Computed values

DFT-r2SCAN run on cubic SiC (3C, F-43m) with 6.25% of the carbon atoms replaced by indium (3.0×10²¹ cm⁻³), periodic charge-neutral doping, pristine r2SCAN lattice constants, SOC not included (remark: not checked against measurements; the valence band edge is ill-defined) finished: theoretical centroid of the second-lowest minority-spin impurity band in the band gap, measured from the valence band maximum = 1.54 eV, theoretical bottom of the second-lowest minority-spin impurity band in the forbidden gap, referenced to the valence band top = 1.11 eV, theoretical top of the second-lowest minority-spin impurity band in the gap above the valence band edge = 1.97 eV, occupation fraction of the 2nd-lowest minority-spin gap-state band = 67 %, fraction on In of the second-lowest minority-spin impurity band in the band gap = 31 %, contribution of the neighbors of In to the second-lowest minority-spin impurity band in the gap = 24 %